| Formula | Space group | System | Theory | Result |
|---|---|---|---|---|
| rutile SnO2 | P42/mnm | (100) surface, 4.8 Å film | DFT (r2SCAN) | average nearest-neighbor distance 2.010 angstrom; film thickness measured between the outermost atomic centers 4.441 angstrom; minimum interatomic distance 2.003 angstrom |
| SrIn2Al2(100) | Imm2, No. 44 | 4.7 Å film | DFT (PBE) | average nearest-neighbor distance 2.908 angstrom; film thickness measured between the outermost atomic centers 2.905 angstrom; minimum interatomic distance 2.655 angstrom |
| NbWS4 | Pm, No. 6 | sheet, 1 layer | PBE+D3(BJ) | average nearest-neighbor distance 2.431 angstrom; thickness between the outermost atoms 3.172 angstrom; cell parameter a 3.233 angstrom; b 11.24 angstrom |
| D022-TiGa3(100) | - | 3.7 Å film | DFT (PBEsol) | average nearest-neighbor distance 2.602 angstrom; film thickness measured between the outermost atomic centers 2.102 angstrom; minimum interatomic distance 2.580 angstrom |
| ordered Hf0.5Ti0.5Si2(001) | C2/m, No. 12 | 19.2 Å film | DFT (PBEsol) | average nearest-neighbor distance 2.498 angstrom; film thickness measured between the outermost atomic centers 18.15 angstrom; minimum interatomic distance 2.351 angstrom |
| SnGeSeTe(11-20) | R3m, No. 160 | 6.3 Å film | DFT (r2SCAN) | average nearest-neighbor distance 2.642 angstrom; film thickness measured between the outermost atomic centers 4.211 angstrom; minimum interatomic distance 2.532 angstrom |
| Cd2HgZn2S5 | R3m | (11-20) surface, 4.1 Å film | DFT (PBE) | average nearest-neighbor distance 2.379 angstrom; film thickness measured between the outermost atomic centers 2.628 angstrom; minimum interatomic distance 2.266 angstrom |
| AgCoO2(11-20) | R-3m, No. 166 | 4.3 Å film | DFT (PBEsol) | average nearest-neighbor distance 1.880 angstrom; film thickness measured between the outermost atomic centers 2.747 angstrom; minimum interatomic distance 1.802 angstrom |
| ordered InTe0.75S0.25 | - | sheet | DFT (PBEsol) | average nearest-neighbor distance 2.687 angstrom; thickness between the outermost atoms 3.817 angstrom; cell parameter a 5.963 angstrom; b 8.360 angstrom; mean interatomic distance between sulfur and its 3 nearest neighbouring atoms 2.555 angstrom; mean interatomic distance between tellurium and its 3 nearest neighbouring atoms 2.857 angstrom |
| wurtzite CdS | P63mc | (11-20) surface, 8.2 Å film | DFT (PBEsol) | average nearest-neighbor distance 2.470 angstrom; film thickness measured between the outermost atomic centers 6.528 angstrom; minimum interatomic distance 2.444 angstrom |
| InAl2NP2(11-20) | P3m1, No. 156 | 5.6 Å film | DFT (PBE) | average nearest-neighbor distance 2.179 angstrom; film thickness measured between the outermost atomic centers 4.727 angstrom; minimum interatomic distance 1.868 angstrom |
| TiSnSe4 | Pmn21, No. 31 | sheet, 4 layers | rVV10 | average nearest-neighbor distance 2.630 angstrom; thickness between the outermost atoms 21.49 angstrom; mean layer spacing 6.100 angstrom |
| ilmenite-type ZnSnO3(0001) | R-3, No. 148 | 9.4 Å film | DFT (PBEsol) | average nearest-neighbor distance 1.975 angstrom; film thickness measured between the outermost atomic centers 7.257 angstrom; minimum interatomic distance 1.886 angstrom |
| wurtzite ZnSe | P63mc | (10-10) surface, 10.5 Å film | DFT (r2SCAN) | average nearest-neighbor distance 2.398 angstrom; film thickness measured between the outermost atomic centers 8.481 angstrom; minimum interatomic distance 2.328 angstrom |
| monoclinic HfO2(010) | - | 7.8 Å film | DFT (PBEsol) | average nearest-neighbor distance 2.008 angstrom; film thickness measured between the outermost atomic centers 6.742 angstrom; minimum interatomic distance 1.913 angstrom |
| Cu3Sn(0001) | P63/mmc, No. 194 | 8.5 Å film | DFT (PBEsol) | average nearest-neighbor distance 2.608 angstrom; film thickness measured between the outermost atomic centers 6.744 angstrom; minimum interatomic distance 2.562 angstrom |
| Pd2Pt2TeSe3S4 | - | sheet | DFT (PBEsol) | average nearest-neighbor distance 2.299 angstrom; thickness between the outermost atoms 1.912 angstrom; cell parameter a 7.846 angstrom; b 7.991 angstrom; mean interatomic distance between selenium and its 3 nearest neighbouring atoms 2.427 angstrom; mean interatomic distance between tellurium and its 3 nearest neighbouring atoms 2.549 angstrom |
| Y3C2Br(11-20) | P-3m1, No. 164 | 3.6 Å film | DFT-LDA | average nearest-neighbor distance 2.298 angstrom; film thickness measured between the outermost atomic centers 2.262 angstrom; minimum interatomic distance 2.151 angstrom |
| zincblende AlP(110) | F-43m, No. 216 | 3.9 Å film | DFT (r2SCAN) | average nearest-neighbor distance 2.278 angstrom; film thickness measured between the outermost atomic centers 2.254 angstrom; minimum interatomic distance 2.278 angstrom |
| GeSb2Te4 | R-3m | (10-11) surface, 7.3 Å film | DFT (PBEsol) | average nearest-neighbor distance 2.817 angstrom; film thickness measured between the outermost atomic centers 8.036 angstrom; minimum interatomic distance 2.709 angstrom |
| Sn2PbS3 | P-3m1 | (10-10) surface, 14.5 Å film | DFT (PBE) | average nearest-neighbor distance 2.700 angstrom; film thickness measured between the outermost atomic centers 13.62 angstrom; minimum interatomic distance 2.571 angstrom |
| Li9Al4(100) | P-1, No. 2 | 13.0 Å film | DFT (PBE) | average nearest-neighbor distance 2.700 angstrom; film thickness measured between the outermost atomic centers 12.83 angstrom; minimum interatomic distance 2.626 angstrom |
| PbGe(110) | F-43m, No. 216 | 4.5 Å film | DFT (PBE) | average nearest-neighbor distance 2.763 angstrom; film thickness measured between the outermost atomic centers 2.938 angstrom; minimum interatomic distance 2.763 angstrom |
| TiP-type HfP(11-20) | - | 5.4 Å film | DFT (r2SCAN) | average nearest-neighbor distance 2.486 angstrom; film thickness measured between the outermost atomic centers 3.995 angstrom; minimum interatomic distance 2.433 angstrom |